Simulation summary

We ran ωB97M-V/SMD//B3LYP-D4 on the aqueous cleavage of the Si-N bond of Si(NH2)F2-NHSiH3 (a cluster model of silicon nitride) by HF with H3PO4 (3 further explicit waters, etchant at 1 mol/L, its parts already together, associative path) (remark: this method missed its lab check; probably overstates the barrier, as another protonated group would leave first; ωB97M-V's Si-N barriers are far below those from measured etch rates) and found that its Gibbs energy barrier at 25 °C (largest rise from the reactants or any minimum reached first) is 86.5 kJ/mol and its log10 of the Eyring rate per bond in s⁻¹ (25 °C, 1 mol/L of preassociated etchant) is -2.4.